{"formula": "CoPrSi", "sg": "P4/nmm", "xc": "DFT (r2SCAN)", "remark": "4f moments left out", "net magnetization [μ_B/atom]": 0.00}
{"formula": "CdI2 (110) surface", "sg": "P2_1/c", "xc": "r²SCAN+rVV10", "remark": "perhaps lowered by a distortion", "surface formation energy [J/m^2]": 0.13}